Calculated properties

[DFT (r2SCAN)] S5TlV3 (C2/m): DOS at EF with SOC = 0.16 per eV per atom
[DFT (r2SCAN)] AlCa2Sn (P2_1/m): DOS at EF with SOC = 0.39 per eV per atom
[DFT (r2SCAN)] B6Mg2W (P6/mmm): DOS at EF with SOC = 0.15 per eV per atom, binding energy per atom relative to free atoms (SOC included) = 5.63 eV/atom
[DFT (r2SCAN)] GeLaPt (P-6m2): DOS at EF with SOC = 0.67 per eV per atom